DFT results

HfZrTaS6, phosphorus substituting for sulfur (next to 1 Hf and 2 Zr) in a sheet, on 1 of 18 sublattice sites by r²SCAN-L -> work function 5.2 eV
SrSnO3 [Imma] by r²SCAN -> formation energy -2.5 eV/atom
C15 TiCo2 [Fd-3m], platinum substituting for cobalt, on 1 of 16 sublattice sites by r²SCAN+rVV10 -> density of states within about 0.4 eV of the Fermi level 1.316 states/eV per atom
WMo2Cr [P4/mmm] by HSE06 -> computed band gap 0.0 eV
thortveitite-type indium germanate [C2/m], bismuth substituting for germanium, on 1 of 6 sublattice sites by LDA -> net spin moment of the cell 0.926 μB, largest spin moment on one atom 0.212 μB
Ti4FeNi [Cmmm], (100) surface, 8.4 Å film by LDA -> work function 4.0 eV
SnS (tin(II) sulfide) [P4/nmm], (001) slab, film thickness 5.7 Å by HSE06 -> computed band gap 1.8 eV; vs experimental value: bulk SnS (orthorhombic, Pnma): band gap = 1.08 eV (single crystal, 300 K, indirect, optical absorption)
Ru3CoNiAl5 [P4mm] by MACE-MPA-0 (machine-learned potential) -> shear modulus (Hill average) 111.1 GPa, Young's modulus (Hill average) 276.9 GPa, elastic constant C11 322.2 GPa, elastic constant C12 118.0 GPa, elastic constant C13 104.7 GPa, elastic constant C33 335.9 GPa
CuFeI4 [C2], cobalt substituting for iron, on 1 of 6 sublattice sites by PBEsol -> computed widest gap near the Fermi level 0.206 eV, computed gap between filled and empty levels 0.026 eV
Ba2UCuO6 [I4/m], fluorine substituting for oxygen (4-fold site), on 1 of 18 sublattice sites by HSE06 (remark: doubtful) -> computed widest gap near the Fermi level 0.677 eV
SrPtAuSn2(100) [P4/nmm], film thickness 4.7 Å by BLYP (remark: doubtful: it includes the strain energy of another functional's geometry) -> surface energy 0.4 J/m2
Co3ZnGa2 [P4/mmm] by r²SCAN -> lattice constant a 2.841 Å, lattice constant c 8.508 Å, density 9.225 g/cm³, mean distance to the nearest neighbour 2.442 Å, mean distance from Zn to its 8 nearest neighbours 2.481 Å
ZrTi5BSb2 [Amm2] by r²SCAN -> mean distance from Zr to its 2 nearest neighbours 2.824 Å
CsNa2F3(010) [Immm], film thickness 4.6 Å by SOGGA -> ionization energy 6.2 eV
Ba2Sr2Pd [P4/mmm], neutral hydrogen interstitial defect, 30-atom supercell by r²SCAN -> density of states within about 0.4 eV of the Fermi level 0.751 states/eV per atom
LaAl2C2 [P-3m1], neutral carbon self-interstitial, 30-site supercell, all Δμ = 0 relative to the elemental phases by MS-PBEl (remark: doubtful: it includes the strain energy of another functional's geometry) -> formation energy 2.4 eV